Simulation summary

orthorhombic InAsSe₃ (#36) by r2SCAN+rVV10 => In 5s PDOS per atom integrated over occupied states 1.0, occupied In 5s band center relative to the valence band maximum -5.97 eV, In 5p PDOS per atom integrated over occupied states 1.6, As 4s PDOS per atom integrated over occupied states 1.9, occupied As 4s band center relative to the valence band maximum -10.13 eV, As 4p PDOS per atom integrated over occupied states 2.7
tetragonal FeBaBr₄ (#98) by r2SCAN+U+rVV10 shifted to the HSE06 gap => refractive index for 589 nm light polarised normal to the c axis 1.78, refractive index n_c at 589 nm 1.83
orthorhombic Os₃ZrSc₂Si₃ (#38) by DFT (r2SCAN) => volume per atom 15.5 Å³/atom
tetragonal AmFr₃F₈ (#139) by DFT (r2SCAN) => magnetization M 0.33 μ_B/atom
trigonal Cu₂PtMg₃ (#164) by DFT (r2SCAN) => R(450 nm) 71 %, R(550 nm) 75 %, R(633 nm) 76 %, R(650 nm) 76 %
WTeBr9 (P21/m) by r2SCAN+U+rVV10 shifted to the HSE06 gap => calculated excess of the optical onset over the energy gap 0.13 eV, direct absorption edge (α = 10 μm⁻¹) 2.44 eV, coefficient of direct absorption for 589 nm light 9.4 per μm, maximum theoretical PV efficiency for a 0.5-micrometer-thick absorber (direct absorption only) 26.0 %
Mg3NbPt12 (P4/mmm) by DFT (r2SCAN) => lightness in the CIE L*a*b* color space 85, redness (a*) -1, yellowness (b*) 4, CIELAB chroma C* 4
tetragonal TiRb₂CsF₇ (#127) by DFT (r2SCAN) => energy above the convex hull 0.0 meV/atom, cohesive energy per atom 4.61 eV atom⁻¹, crystallographic density D_x 4.00 g/cm3